crystal & symmetry & case & functional & remark & result \\
\hline
ordered In0.25Ga0.75Se & P3m1 & +1.2% [11-20] uniaxial strain & PBE+D3(BJ) & - & frequency of the lowest Γ-point optical mode (negative values denote imaginary frequencies) 19.98 cm⁻¹ \\
SrPbHf2O6 & Pmm2 & under biaxial strain of -1.5% in the (001) plane & DFT (PBE) & - & average of the two in-plane principal stresses (tension taken as positive) -4.186 GPa \\
wurtzite GaN & P63mc & +2% biaxial strain in the (0001) plane & GFN1-xTB (tight binding) & - & elastic strain energy 6.668 meV per atom; average of the two in-plane principal stresses (tension taken as positive) 3.981 GPa \\
Cu3Al3N2F6 & P-4m2 & under 8 GPa & DFT-LDA & doubtful: the gap is so narrow that the bands may be crossed or inverted & calculated lowest direct bandgap 0.110 eV \\